Calculated properties

W at the Σ9 (221)[1-10] symmetric tilt grain boundary in fcc Cu, substituting for Cu 1.6 Å from the boundary plane, one solute atom per 0.77 nm² | r2SCAN (remark: this method missed its lab check) | segregation energy from a substitutional site in bulk Cu (negative if bound) -0.13 eV